Within PBE0-D3(BJ)//ωB97X-D3(BJ), gaseous Al(NH2)3 (name: triamidoaluminium) (remark: not checked against measurements) is found to have an adiabatic ionization energy of 8.76 eV.
Within ωB97M-V//ωB97X-D3(BJ), gaseous B(NCO)2 (name: bis(isocyanato)boron) (remark: not checked against measurements) is found to have an adiabatic ionization energy of 6.47 eV.